[r2SCAN] melt-quenched amorphous InGaZnO4 (quench rate 3 K/ps), Zn atom (bonded to 5 O; 3.26 Å from the defect) at interstitial H (charge -1; as a hydroxyl; nearest metals In at 2.5 Å, In at 2.5 Å, In at 2.7 Å, Zn at 2.8 Å and Zn at 2.8 Å) (remark: such values missed their lab check; a learned potential made the glass; it may ionize in a larger cell; metals trap two of the electrons, and in HSE06 such forms are almost never as stable as charge +1; includes a lasting rearrangement of the glass): C_Q (e²qQ/h) of ⁶⁷Zn = -11.3 MHz, EFG asymmetry parameter η = 0.71